Simulation summary

| Compound | Symmetry | Case | Functional | Remark | Result |
|---|---|---|---|---|---|
| gaseous SnMe(vinyl) | - | name: methyl(vinyl)tin | ωB97M-V//ωB97X-D3(BJ) | - | Sn 5p contribution to the hole orbital after ionisation without geometry relaxation 44 %; Sn 5s contribution to the hole orbital after ionisation without geometry relaxation 22 %; C 2p contribution to the hole orbital after ionisation without geometry relaxation 22 %; H 1s contribution to the hole orbital after ionisation without geometry relaxation 6 %; root-mean-square radius of the orbital emptied on vertical ionisation 1.9 angstrom |
| Ni2Al3 | P-3m1 | Cl on Al's site, the 2d Al site | DFT (r2SCAN) | not checked against measurements | defect formation energy relative to the lowest-energy Cl site at the Ni-rich limit where a native defect becomes spontaneous 0.31 eV; defect formation energy relative to the lowest-energy Cl site at the Al-rich limit where a native defect becomes spontaneous 1.95 eV; formation energy relative to the most stable Cl site, at the midpoint of the chemical potential range 1.13 eV |
| HfCp2Cl2 adsorbed on 4H-SiC(0001), with one OH on each top Si atom | - | coverage 1.02 per nm², intact | rev-vdW-DF2//r2SCAN+rVV10 | not checked against measurements; an idealized termination | adsorption energy E_ads (negative = exothermic) -0.59 eV |
| gas-phase dissociative electron attachment e⁻ + TeEt2 → TeEt + C2H5⁻ | - | - | r2SCAN-D4//ωB97X-D3(BJ) | not checked against measurements | thermodynamic threshold energy at 0 K 2.37 eV |
| Al/Sc-terminated Al₃Sc(111) with one outermost Al atom replaced by P | - | - | rev-vdW-DF2 | this method missed its lab check on pure metals | ΔE_sub (P from PH₃(g) − 3/2 H₂(g), Al to Al(s)) -1.06 eV; energy of the impurity at this site relative to the same kind of site 4.9 Å deep (negative means more stable here) -0.67 eV |
| underdense amorphous InGaZnO₄ of density 5.53 g/cm³ | - | O atom (bonded to 1 Ga and 2 Zn at 1.84 to 1.96 Å), defect-free, quenched sample 1 | r2SCAN with semicore states | such values missed their lab check; a learned potential made the glass | NQCC C_Q for ¹⁷O 4.22 MHz |
| reaction Ta(Cp)* + H* → Ta* + CpH* on Si-terminated TaSi2(10-12) | - | - | RPBE//rev-vdW-DF2 | the saddle is only one stage's, and another may be higher; DFT didn't follow the whole path | E_TS − E_IS, with the reactants adsorbed separately as the initial state 4.03 eV |
| cubic zirconium nitride (ZrN) | Fm3̄m, no. 225 | C at an interstitial site, most stable site, C takes a site of N and pushes that atom out, C next to 1 N, host N displaced off the lattice sites, C taken from diamond | PBEsol on rescaled r2SCAN geometries | not checked against measurements | dissolution energy neglecting zero-point vibrations 4.28 eV |